{"compound": "monoclinic (P21/c) HfO2 with Al on 6.25% and Gd on 6.25% of cation sites and compensating vacancies on 3.12% of O sites", "system": "fully relaxed, single Hf28Al2Gd2O62 SQS", "method": "r2SCAN+rVV10", "β angle [°]": 99.3, "volume/cation [Å^3]": 34.50}
{"compound": "HfO2 with the monoclinic P21/c structure and dual cation substitution by Sc (6.25%) and V (6.25%)", "system": "fully relaxed, single Hf28Sc2V2O64 SQS", "method": "r2SCAN+rVV10", "β angle [°]": 98.9, "volume/cation [Å^3]": 34.00}
{"compound": "HfO2 with the monoclinic P21/c structure and dual cation substitution by Mg (3.12%) and Nb (6.25%)", "system": "fully relaxed, single Hf29Nb2MgO64 SQS", "method": "r2SCAN+rVV10", "β angle [°]": 99.2, "volume/cation [Å^3]": 34.03}